First-principles data

| Crystal | Space group | Method | Shear modulus [GPa] | Young's modulus [GPa] | Poisson ratio | Density [g/cm³] | Hydrostatic bulk modulus [GPa] | Universal anisotropy index |
|---|---|---|---|---|---|---|---|---|
| MgPt5Zn4 | P4/mmm | r2SCAN | 72.0 | 191 | 0.33 | 14.5 | 184 | 0.72 |
| CsAs4F13 | I-4 | r2SCAN | 6.7 | 17.6 | 0.31 | 3.70 | 15.2 | 0.63 |